Calculated properties

GGA-PBEsol run on triclinic LaSeO3F (P-1, #2) finished: cell volume per atom = 19.1 Å³/atom
r²SCAN run on monoclinic Na3LaAc2Te6 (C2/m, #12) finished: formation energy = -1.67 eV/atom
PET-OMAD-S (machine-learned potential) run on tetragonal MgY2ScN (P4/mmm, #123) (remark: without LO-TO splitting) finished: highest-frequency Γ mode without LO–TO splitting = 400 cm⁻¹
r²SCAN run on trigonal Ta2V3CN4 (P3m1, #156) finished: N(E) within ~0.2 eV of E_F = 0.390 states/eV per atom
GGA-PBEsol run on tetragonal Cr8Al3C (P422, #89) finished: elastic stiffness coefficient c33 = 310.1 GPa, elastic stiffness coefficient c44 = 114.0 GPa, Poisson's ratio (Hill) = 0.304, polycrystalline longitudinal elastic wave velocity v_l = 7.232 km s⁻¹, polycrystalline shear wave velocity = 3.837 km s⁻¹, Debye temperature from elastic constants = 564.2 K
HSE run on tetragonal Sc2NiAg (P4/mmm, #123) finished: calculated bandgap = 0.00 eV
HSE run on zinc-blende nickel mononitride finished: calculated bandgap = 0.00 eV
r²SCAN run on Mg2Cd3S5 (R-3m), +2% biaxial strain in the (10-10) plane, other dimensions held finished: low-frequency dielectric constant = 29.2
r²SCAN run on ZrSnO4 (C2/c) finished: cell volume per atom = 11.5 Å³/atom
r²SCAN run on MgCd2SeTe2 (Cm), at 8 GPa finished: calculated bandgap = 1.97 eV
r²SCAN run on monoclinic Zr4InGa (C2/m, #12) finished: formation energy = -0.36 eV/atom
r²SCAN run on AgSb (Fm-3m) finished: N(E) within ~0.2 eV of E_F = 0.495 states/eV per atom, average Fermi velocity = 11.61 10⁵ m/s, directionally averaged bare plasma frequency = 8.877 eV, orientationally averaged ρλ figure of merit = 7.641 10⁻¹⁶ Ω m²